Calculated properties

## Ta6CrRu in I4/mmm
DFT (r2SCAN) results
remark: metallic, and in good metals electrons carry most of the heat
B/G: 2.50
speed of longitudinal sound waves: 4.73 km s⁻¹
shear-wave speed cs: 2.42 km s⁻¹
average elastic wave velocity vm: 2.71 km s⁻¹
Debye temperature TD: 316 K
κL,min: 0.82 W/m-K

## C10H6CaN4O4 in I41/amd, No. 141
r2SCAN+rVV10 results
energy offset between the first and second valence bands: 0.00 eV

## PrCd3P3 in P63/mmc
hybrid DFT (HSE06) results
remark: 4f levels left out
calculated direct band gap: 1.44 eV

## NaLi2TiF8 in P2/m, No. 10
DFT (r2SCAN) results
enthalpy of formation: -3.1 eV per atom

## Ba3Al2Sn3 in Cmcm
DFT (r2SCAN) results
ρ × λ (worst axis): 144 ×10⁻¹⁶ Ω m²

## Cu2O2F in C2/c, No. 15
DFT (r2SCAN) results
enthalpy of formation: -0.9 eV per atom

## Sn6SbTe3S2 in C2/m, No. 12
r2SCAN+rVV10 results
enthalpy of formation: -0.2 eV per atom

## Pd2Ag3Au2 in C2/m, No. 12
DFT (r2SCAN) results
imaginary part of the interband dielectric function at 3 eV: 9.5
imaginary part of the interband dielectric function at 5 eV: 4.5